First-principles data

## OH-terminated α-cristobalite SiO2(101) bearing 4.9 single Si–OH groups per square nanometer, O atom (in C9H17HfN2O3; bonded to 2 O) of the adsorbed product of the step O-Hf(C5H5)(NMe2)2* + O3 → O-Hf(C5H5)(NMe2)(NMeCH2-OOOH)* (earlier: HfCp(NMe2)3 binds at O-H and loses NMe2 as HNMe2), coverage 0.61 × 10¹⁴ cm⁻²
HSE06 ΔSCF on r2SCAN+rVV10 geometries results
remark: not checked against measurements; the product may have lower forms; less sure, as electrons probably drifted into a level that the hole pulls down
core-level O 1s binding-energy shift (relative to O bonded to 2 O in gaseous O3): -6.66 eV

## bixbyite In2O3 (Ia-3), V_O–C_O, charge +1, spin 1/2, about C1 symmetry, nucleus: In with 4 O at 2.06 to 2.30 Å and 1 C at 2.12 Å, 2.12 Å from the atom with the most spin
HSE06 results
remark: this charge is never the stable one
quadrupole coupling eQVzz/h of ¹¹⁵In: -338 MHz
field-gradient asymmetry η: 0.14
net spin on the atom (in its Voronoi cell): -0.005 electrons
net s spin on the atom (in its PAW sphere): -0.010 electrons
net p spin on the atom (in its PAW sphere): -0.004 electrons
net d spin on the atom (in its PAW sphere): 0.005 electrons

## prereaction complex for gas-phase formation of In(HCOO)F2 and HF from InF3 and HCOOH by protonolysis, singlet spin state
r2SCAN-D4//ωB97X-D3(BJ) results
remark: not checked against measurements
enthalpy at 298 K relative to the separated reactants: -148.0 kJ/mol

## Ga/F co-substituted polar orthorhombic ZrO2, Ga at 3.12% of the cation sublattice and F at 1.56% of the anion sublattice, fully relaxed, one Zr31GaO63F SQS, lowest unconstrained polarization switching pathway found for 32 f.u.
r2SCAN+rVV10 results
remark: not checked against measurements
switching barrier: 33.3 meV per formula unit

## otherwise H-covered Si(001)-2×1, reaction PH2C(CH3)3(g) → PHC(CH3)3* + H* (dissociative adsorption) at the two atoms of one dimer (bare Si and bare Si), 2.36 nm² cell
transition-state theory on HSE06-D3(BJ)//r2SCAN+rVV10 with a ωB97M-V cluster correction results
remark: r2SCAN+rVV10 missed its lab check on barriers
log10 of the rate constant of crossing the barrier in s⁻¹ (from the adsorbed state, 400 °C): 6.8
log10 of the rate constant of crossing the barrier in s⁻¹ (from the adsorbed state, 600 °C): 8.2
log10 of the rate constant of crossing the barrier in s⁻¹ (from the adsorbed state, 800 °C): 9.1
log10 of the rate constant of crossing the barrier in s⁻¹ (from the adsorbed state, 1000 °C): 9.8

## gaseous MnI3⁺, sextet, rearranged, cation of: manganese triiodide
ωB97X-D3(BJ) results
zero-point energy: 0.053 eV

## beta-Ga2O3 (C2/m), V_Ga–N_O, q = +3, S = 1/2, Ga site (4 O neighbors, d_avg = 1.84 Å) and O site (3 Ga neighbors, d_avg = 1.91 Å), near-Cs symmetry
DD-PBE0 on HSE06 geometries results
net spin on all the Ga atoms: 0.02 electrons
net spin on all the N atoms: 0.49 electrons
net spin on all the O atoms: 0.49 electrons

## a-InGaZnO4 at a low density of 5.24 g/cm³, O atom (neighbours Ga at 1.81 Å (which has 4 O), Zn at 1.99 Å (3 O), In at 2.11 Å (5 O); 3.18 Å from the defect) at an O vacancy holding one H (charge 0; as H on metal; the missing O was bonded to 1 Ga and 2 Zn; nearest metals Ga at 1.7 Å, Zn at 1.8 Å, Zn at 1.8 Å, In at 3.1 Å and Zn at 3.5 Å)
LAK on r2SCAN geometries results
remark: a learned potential made the glass; it may ionize in a larger cell; this form is never the stable one in HSE06
net s spin on the atom (in its PAW sphere): 0.007 electrons
net p spin on the atom (in its PAW sphere): 0.044 electrons

## the gas-phase addition MoOCl3 + HCl → Mo(OH)Cl4
ωB97X-D3(BJ) results
Hirshfeld charge on the Mo in the product: 0.74 e

## sapphire (Al2O3), O_i–H_i, charge 0, spin 1/2, about C1 symmetry, nucleus: Al with 6 O at 1.80 to 2.24 Å, 1.8 Å from the atom with the most spin
DD-PBE0 on HSE06 geometries results
remark: this charge is never the stable one
quadrupole coupling eQVzz/h of ²⁷Al: 7.97 MHz
net spin on the atom (in its Voronoi cell): -0.006 electrons

## gaseous SbH2(iPr), name: dihydrido(isopropyl)antimony
PBE0-D3(BJ)//ωB97X-D3(BJ) results
remark: not checked against measurements; the ion is at best metastable
adiabatic electron affinity: -0.57 eV
anion vertical detachment energy: 0.55 eV

## surface step SiI3OC(CH3)(CHC(CH3)(O))* → SiI2OC(CH3)(CHC(CH3)(O))* + I* on the Ni/Si-terminated NiSi(111) surface
RPBE//rev-vdW-DF2 results
remark: the barrier may be too low, as DFT didn't follow the whole path
energy of the transition state relative to the gas-phase reactant: -0.01 eV

## N in place of O at the head-to-tail 90° domain wall on (011) in polar orthorhombic (Pca21) HfO2, a twin that exchanges b and c, by the operation (a,c,b), charge -1, defect at (0.25, 0.75, 0.75) of the non-polar parent's cell, 3-fold O site, one defect per 74 Å² of wall, wall moving with oxygen staying in its cation tetrahedron
r2SCAN+rVV10 results
remark: not checked against measurements; the periodic cell distorts the wall's potential step; the wall slides freely from some places; uncorrected for its images' field, which can attract the wall
highest overall climb for the wall to pass the defect (easier direction): 0.199 eV
highest overall climb for the wall to pass the defect (harder direction): 0.245 eV

## Al(N(CH3)2)2(ad) + CoCl2(ad) → Al(N(CH3)2)2Cl(ad) + CoCl(ad) on CoAl(110) (Al/Co-terminated)
harmonic transition-state theory on r2SCAN+rVV10//rev-vdW-DF2 results
remark: the same calculation in rev-vdW-DF2 missed its lab check on barriers; the energy of spin polarization is rev-vdW-DF2's; the program warned about an electronic state; may be too high, as its change with spin is borrowed; the slab's lower magnetic state isn't used
log10 of the backward rate constant in s⁻¹ (300 °C, per site at unit coverages): 5.1

## Al3Hf (I4/mmm), interstitial Cl, D022 structure
r²SCAN results
remark: a host atom left its site as it relaxed
relaxation volume (256-site supercell): 20.8 Å³
distance from the defect atom to the nearest Al atom: 2.54 Å

## 5-layer stack of WS2 in AbA BcB CaC AbA CaC stacking, stacking written from the bottom layer up, anion sites capitalized
r2SCAN+rVV10 results
remark: not checked against measurements
mean electrostatic potential at layer 2's atoms minus layer 1's (from the bottom): -46.5 mV
electron transfer upward from layer 1 to layer 2: 1.64 ×10¹² cm⁻²
mean electrostatic potential at layer 3's atoms minus layer 2's (from the bottom): -54.8 mV
electron transfer upward from layer 2 to layer 3: 1.69 ×10¹² cm⁻²
mean electrostatic potential at layer 4's atoms minus layer 3's (from the bottom): -54.9 mV
electron transfer upward from layer 3 to layer 4: 1.71 ×10¹² cm⁻²